Q: What does PET-OMat-S (machine-learned potential) give for S_N (4-fold site) in Ba₅TaN₄F₂ (Cm) (1 in 12)?
A: The substitution energy is -0.58 eV.

Q: What does PBEsol give for Cl_O (4-fold site) in CaIrO₃ (calcium iridate) (Cmcm) (1 in 18)?
A: The substitution energy is 2.76 eV.

Q: What does HSE06 give for Ge_P in Cu₃PS₄ (copper thiophosphate) (I4̄2m) (1 in 4) (remark: doubtful: it includes the strain energy of another functional's geometry)?
A: The substitution energy is 0.30 eV.

Q: What does PET-OMAD-S (machine-learned potential) give for Ga_Si in lutetium gold silicide (LuAuSi) (P6̄m2) (1 in 8)?
A: The substitution energy is -0.05 eV.